Computed values

cubic cesium gallium hydride CsGaH₄ (space group F-43m) by GAM -> lowest zone-center optical phonon frequency (negative if imaginary) -54.46 cm^-1, relative permittivity ε_r (electronic contribution, averaged over directions) 2.504, n_∞ (orientational average) 1.582, n_e − n_o 0.000